Calculated properties

Task: estimate the r²SCAN+rVV10 result for the reaction C2H5S* + H2O → EtSH + OH* at a full inhibitor layer of ethanethiol (bound by EtSH + OH* → C2H5S* + H2O; 3.3 per nm²) on OH-terminated amorphous HfO$_{2}$ (6.7 OH nm⁻²) (surface cell area 1.19 nm²) (remark: this method missed its lab check on layers' densities and losses; one patch of a glass that a learned potential made; the reference surface relaxed to a lower form; the saddle may be that of another motion).
Answer: reaction barrier from the adsorbed state 0.69 eV and transition-state energy relative to the separated reactants -0.04 eV

Q: What does RPBE//r²SCAN+rVV10 give for the reaction Ru(C6H6)(chd) → Ru(C6H6)* + chd (Ru(C6H6)(chd) = (benzene)(1,3-cyclohexadiene)ruthenium) on TiN(111) covered by a complete O layer continuing the N sublattice, with H on one third of the O atoms (surface cell area 0.93 nm²) (remark: r2SCAN+rVV10 missed its lab check on barriers; crowded by its periodic images; its electronic state is in doubt)?
A: The reaction barrier from the adsorbed state is 3.32 eV and the transition-state energy relative to the separated reactants is 3.50 eV.